Q: What does r²SCAN+rVV10 give for Zr₂TiS₆ [C2/m]?
A: The calculated bandgap energy is 0.72 eV.

Task: estimate the PBEsol+DMFT result for La₂Rh₃Au [R3̄m].
Answer: maximum long-time d-shell magnetic moment in the paramagnetic phase 0.074 μ_B, max. d-shell μ_inst 1.227 μ_B and effective mass enhancement 1.110

Task: estimate the vdW-DF-cx result for MgYLa₂O [P4/mmm].
Answer: cell volume per atom 24.6 Å³/atom

Q: What does DFT (PBEsol) give for TiAu₂ [I4/mmm]?
A: The average DOS within approximately ±0.2 eV of the Fermi level is 0.616 states/eV per atom, the mean Fermi velocity ⟨vF⟩ is 2.037 10⁵ m/s, the spin polarisation near the Fermi level is 30.52 % and the largest on-site spin moment is 0.240 μ_B.

Task: estimate the B3PW91 result for Ga3AlPAs3 [R3m].
Answer: calculated bandgap energy 2.10 eV

Q: What does r2SCAN meta-GGA give for CsK4CuO2Se [P4/mmm] (+1.5% uniaxial strain along [001], other dimensions held)?
A: The static εr is 8.5.

Q: What does HISS give for InGaAl₂N₄ [R3m]?
A: The calculated smallest valence-to-conduction band gap at the same k-point is 2.950 eV.

Q: What does DFT-LDA give for TiGe [P2₁/m]?
A: The cell volume per atom is 15.1 Å³/atom.

Task: estimate the HSE06 hybrid DFT result for Ga2In2AlN5 [R-3m] (on the lattice of Sc2In2AlN5).
Answer: lowest optical phonon frequency at Γ (imaginary shown as negative) -106.0 1/cm

Task: estimate the LDA (VWN) result for cubic ReO₃ [Pm3̄m] (under uniaxial strain of +1.5% in the [111] direction, other dimensions fixed).
Answer: calculated bandgap energy 0.00 eV
Measurements on unstrained ReO3 (Pm-3m) find a band gap of 0 eV (metallic, no gap).

Task: estimate the DFT (PBEsol) result for Y2AuAg [Amm2].
Answer: cell volume per atom 23.4 Å³/atom

Q: What does TASK give for Ca2SnSe2S [Imm2] (+1.5% biaxial strain in the (001) plane)?
A: The calculated smallest valence-to-conduction band gap at the same k-point is 2.043 eV.